| formula | case | functional | remark | energy change from the stoichiometric interface (relative to F2 at 0 K, uncorrected) [eV per F added] |
|---|---|---|---|---|
| a shorted capacitor of polar (Pca21) Hf0.5Zr0.5O2 (001) between Mo(110) electrodes | 8 cation planes thick, ordered alloy, bcc Mo strained to fit the film, abrupt single-domain model, polarization counted from cubic fluorite, with 1/2 F added for each outermost cation at its top interface, polarized toward the top interface | RPBE on r²SCAN+rVV10 geometries | not checked against measurements; includes any change in the interface's reconstruction | -3.64 |
| a shorted capacitor of wurtzite Al0.67Sc0.33N (0001) between Al(111) electrodes | 8 cation planes thick, ordered alloy with zigzag chains of the rarer cation, fcc Al strained to fit the film, abrupt single-domain model, with 1/3 F added for each outermost cation at its top interface, polarized toward the top interface | r²SCAN+rVV10 | not checked against measurements; an electrode reconstructed; an electrode reconstructed in the reference capacitor; includes any change in the interface's reconstruction | -4.45 |